Simulation summary

| Compound | Symmetry | Method | Formation energy [eV per atom] |
|---|---|---|---|
| InMoNb2 | I4/mmm, #139 | r2SCAN | -0.04 |
| Y3Bi5O12 | P212121 | r²SCAN+U | -2.32 |
| Ba2ZrSe4 | P42/ncm | r2SCAN | -2.05 |
| TiFeLi2O4 | Imma, #74 | r²SCAN+U | -2.46 |
| HfSc6Se8 | P4332, #212 | r2SCAN | -1.79 |
| GaTl2Cl9 | C2221, #20 | r2SCAN | -1.01 |
| Ga8CuAg15B8O32 | C2, #5 | r²SCANh | -1.50 |
| Cr3SrO4 | Pm-3n, #223 | r2SCAN | -2.19 |
| Ti15TeO32 | Cm, #8 | r2SCAN | -3.15 |
| TiHfCa2O6 | P21/c, #14 | r2SCAN | -3.56 |
| ZnHfN2 | C2/m | r2SCAN | -1.09 |
| Zn3MgTeS3 | P3m1, #156 | r²SCAN+rVV10 | -0.97 |
| ZnLi2Si2Te2Se4 | P1, #1 | r2SCAN | -0.69 |
| ZnCd2CaO4 | R-3m, #166 | r2SCAN | -1.78 |
| Cr8Y7O24 | Pm, #6 | r2SCAN | -3.04 |
| Ba3Sr3CuSb2 | P-62m | revTPSS | -0.56 |